Calculated properties

Compound & Space group & Case & Theory & Remark & Result \\
\hline
tetragonal SnS$_2$ & I-42d, tetragonal & bismuth on the tin site (Bi$_\text{Sn}$), 1 out of 10 & r²SCAN & - & net spin magnetisation per cell 0.999 Bohr magnetons; maximum spin magnetic moment on a single atom 0.148 Bohr magnetons \\
cubic GaV$_4$Se$_8$ & - & iron on the vanadium site (Fe$_\text{V}$), with 6.25% iron & HSE06 & doubtful & net spin magnetisation per cell 17 Bohr magnetons; maximum spin magnetic moment on a single atom 1.542 Bohr magnetons \\
SiO2 & P-1 & Mg substituting for Si (site 2 of 2), 1 in 12 & PBEsol+D3(BJ) & - & net spin magnetisation per cell 2 Bohr magnetons; maximum spin magnetic moment on a single atom 0.306 Bohr magnetons \\
Zn2PBr & I-42d & neutral P-on-Br antisite, 32-atom cell & r2SCAN+rVV10 & doubtful: the moment doesn't fit the electron count, so bands are partly filled on this k-mesh & net spin magnetisation per cell 0.667 Bohr magnetons; maximum spin magnetic moment on a single atom 0.122 Bohr magnetons \\
rhombohedral BiFeO3 & R3c & Re substituting for Fe, 1 in 8 & r²SCAN & doubtful: the moment doesn't fit the electron count, so bands are partly filled on this k-mesh & net spin magnetisation per cell 2.381 Bohr magnetons; maximum spin magnetic moment on a single atom 3.865 Bohr magnetons \\
scheelite-type MoCaO$_4$ & I4$_1$/a, tetragonal & iridium on the calcium site (Ir$_\text{Ca}$), 1 out of 8 & r²SCAN & - & net spin magnetisation per cell 3 Bohr magnetons; maximum spin magnetic moment on a single atom 2.197 Bohr magnetons \\
rhombohedral perovskite NbKO$_3$ & - & indium on the niobium site (In$_\text{Nb}$), 1 out of 7 & r²SCAN & doubtful & net spin magnetisation per cell 2 Bohr magnetons \\
Rb3BiF6 & R3 & neutral F vacancy (site 2 of 2), 30-atom cell & PBEsol & - & net spin magnetisation per cell 1 Bohr magnetons; maximum spin magnetic moment on a single atom 0.164 Bohr magnetons \\
monoclinic BiAlSr$_2$O$_6$ & P2$_1$/c, monoclinic & neutral bismuth-site vacancy (V$_\text{Bi}$), 40 atoms/cell & N12 & - & net spin magnetisation per cell 5.002 Bohr magnetons; maximum spin magnetic moment on a single atom 0.613 Bohr magnetons \\
trigonal Zn$_2$Cu$_2$Ca$_3$P$_4$ & P-3m1, trigonal & germanium on the phosphorus site (Ge$_\text{P}$) (3-fold site), 1 out of 12 & HSE06 & doubtful & net spin magnetisation per cell 0.000 Bohr magnetons; maximum spin magnetic moment on a single atom 0.000 Bohr magnetons \\
rutile-like CoC$_4$N$_6$ & - & sulfur on the nitrogen site (S$_\text{N}$) (next to 1 C), 1 out of 24 & r²SCAN & - & net spin magnetisation per cell 5 Bohr magnetons; maximum spin magnetic moment on a single atom 1.499 Bohr magnetons \\
Ba3SrFe2O9 & P-3m1 & neutral O vacancy (6-fold site), 45-atom cell & PBEsol & not the ground state & net spin magnetisation per cell 16 Bohr magnetons; maximum spin magnetic moment on a single atom 1.984 Bohr magnetons \\